Simulation summary

Task: estimate the GGA-PBEsol result for CaNi2Al2 in I4/mmm.
Answer: net magnetic moment μ 0.00 μB/atom